Calculated properties

Crystal & Symmetry & Case & Functional & Average volume per atom [Å3/atom] \\
\hline
KMgPCl6 & P312 & +3.6% biaxial strain in the (10-10) plane & LDA & 26.3 \\